First-principles data

compound & symmetry & system & lab value & method & remark & result \\
\hline
Pd$_5$V(0 1 0) & Cmmm & 5.7 Å film & - & hybrid DFT (HSE06) & - & theoretical band-gap energy 0.0 eV \\
As$_2$BaSc$_2$(1 0 1) & I4/mmm & 8.3 Å film & - & DFT (PBEsol) & - & theoretical band-gap energy 0.0 eV \\
MgPd$_8$Pt$_2$ & P$\bar{1}$ & neutral Pt monovacancy, 33-atom cell, from the pure elements & - & BEEF-vdW & doubtful: it includes the strain energy of another functional's geometry & defect formation energy 1.0 eV \\
Cu$_2$GeInLa(1 0 0) & P4/nmm & 6.4 Å film & - & DFT (r2SCAN) & - & ⟨d$_{NN}$⟩ 2.593 angstrom; geometric slab thickness excluding atomic radii 4.429 angstrom; shortest interatomic contact 2.333 angstrom \\
Cu$_9$GeZn$_2$ & P4/mmm & neutral Zn on the Ge site, 48-atom cell, from the pure elements & - & DFT (PBEsol) & - & defect formation energy -0.2 eV \\
GeO$_8$Ti$_3$ & P$\bar{4}$m2 & Ta substituting for Ti (site 1 of 2), 1 in 12 & - & DFT (PBEsol) & doubtful: the k-mesh, or the interpolation on it, may be too coarse & net spin magnetic moment per cell 0.323 Bohr magnetons; highest spin moment of any atom 0.035 Bohr magnetons \\
Co$_2$PtW & Cmcm & - & - & DFT (r2SCAN) & - & avg. distance from Pt to its 12 NNs 2.639 angstrom \\
Tl2ReBr6 & C2/m & sheet, 1 layer & - & hybrid DFT (HSE06) & not the ground state & electron affinity χ 4.3 eV \\
α-gallium oxide(11$\bar{2}$0) & R$\bar{3}$c & 10.0 Å film & bulk Ga2O3 (α, corundum, R-3c): band gap = 5.1 eV & OFR2 & - & theoretical band-gap energy 1.7 eV \\
Au$_4$Sn$_3$ & I$\bar{4}$3d & Bi substituting for Sn, 1 in 12 & - & PBEsol+D3(BJ) & doubtful: it includes the strain energy of another functional's geometry & substitution energy E$_{sub}$ 0.4 eV \\
ordered InGaS$_{2.5}$Se$_{0.5}$(1 0 0) & C2 & 4.6 Å film & - & DFT (PBEsol) & - & specific surface energy 0.3 J/m2 \\
TaV$_5$W$_6$ & - & (001) slab, about 13 Å thick ({110} on the underlying cubic axes), with Hf for the outermost V & - & hybrid DFT (HSE06) & - & theoretical band-gap energy 0.0 eV \\
As$_2$HfMn & P$\bar{3}$m1 & - & - & DFT (r2SCAN) & - & heat of formation -0.8 eV atom⁻¹ \\
rutile tin dioxide & - & Co substituting for Sn, 1 in 8 & SnO2 (P42/mnm): band gap = 3.7 eV (n-type) & DD-r2SCANH & - & theoretical widest band gap in the vicinity of the Fermi level 2.191 eV; theoretical E$_{LUMO}$ − E$_{HOMO}$ 2.191 eV; net spin magnetic moment per cell 1 Bohr magnetons; highest spin moment of any atom 1.239 Bohr magnetons \\
BS2 & P21/c & - & - & r2SCAN+D3(BJ) & - & unit cell dimension a 6.814 angstrom; unit-cell edge length b 10.54 angstrom; unit-cell parameter c 7.712 angstrom \\
D022 niobium trialuminide & - & In substituting for Al (site 2 of 2), 3.7% In & - & HISS & - & electronic DOS in a window of about ±0.4 eV centered on the Fermi energy 0.122 states/eV per atom \\
vanadium diselenide & R3m & two-dimensional crystal, 1 layer & - & r2SCAN+D3(BJ) & - & ⟨d$_{NN}$⟩ 2.490 angstrom; thickness excluding van der Waals radii 3.167 angstrom; unit cell dimension a 3.330 angstrom \\
AsAuSr(1 0 0) & I4$_1$md & 8.8 Å film & - & MACE-MPA-0 (machine-learned potential) & - & specific surface energy 0.8 J/m2 \\
stannite Cu$_2$SiTe$_4$Zn & - & Se substituting for Cu, 1 in 10 & - & DFT (PBEsol) & - & substitution energy E$_{sub}$ 1.6 eV \\
BiGe$_2$HfO$_8$(1 0 0) & I$\bar{4}$m2 & 6.8 Å film & - & SevenNet-0 (machine-learned potential) & - & specific surface energy 0.5 J/m2 \\
SSb$_6$Se$_3$Te$_5$ & Cm & two-dimensional crystal, 1 layer & - & r2SCAN+D4 & - & theoretical direct band gap 1.025 eV \\
Al$_3$Pt$_4$Zn(1 0 0) & I4/mmm & 10.0 Å film & - & DFT (PBEsol) & doubtful & electronic DOS in a window of about ±0.2 eV centered on the Fermi energy 0.395 states/eV per atom \\
BaCo2F6 & P-31m & - & - & r2SCAN+rVV10 & - & highest spin moment of any atom 2.705 Bohr magnetons \\
Mo$_4$Nb$_3$W & P4/mmm & - & - & TM & - & electronic DOS in a window of about ±0.4 eV centered on the Fermi energy 0.587 states/eV per atom \\
Ga$_4$Ir$_3$PdY$_2$ & C222 & - & - & hybrid DFT (HSE06) & - & electronic DOS in a window of about ±0.4 eV centered on the Fermi energy 0.431 states/eV per atom \\
AsSc$_2$(10$\bar{1}$0) & P$\bar{6}$2m & 6.3 Å film & - & r2SCAN+rVV10 & doubtful: it includes the strain energy of another functional's geometry & specific surface energy 1.3 J/m2 \\
RuTaTiW(1 1 0) & P4mm & 8.9 Å film & - & DFT (PBEsol) & - & electron work function 4.7 eV \\
ordered CdSe$_{0.5}$Te$_{0.5}$ & P4/nmm & Ga substituting for Cd (next to 1 Se and 5 Te), 6.25% Ga & - & r2SCAN+rVV10 & - & unit cell dimension a 4.132 angstrom; unit-cell parameter c 11.83 angstrom; average nearest-neighbor distance at the 6-coordinate dopant site 2.924 angstrom; relative change in volume per atom -0.450 % \\
HfSe$_3$Te$_3$Zr$_2$ & - & two-dimensional crystal & - & DFT (PBEsol) & - & electron work function 5.0 eV \\
AgCrTe2 & R-3m & (11-20) surface, 3.9 Å film & - & PBEsol+DMFT & - & largest paramagnetic-state d-shell local moment at long times 3.586 Bohr magnetons; largest unscreened (instantaneous) d-shell local moment 3.801 Bohr magnetons \\
As$_2$GaIn$_2$P & Pm & - & - & DFT (r2SCAN) & - & avg. distance from In to its 4 NNs 2.596 angstrom; avg. distance from Ga to its 4 NNs 2.469 angstrom \\
BaSc2Se4O12 & P-1 & neutral Sc interstitial, 38-atom cell & - & DFT (r2SCAN) & - & net spin magnetic moment per cell 1 Bohr magnetons; highest spin moment of any atom 0.170 Bohr magnetons \\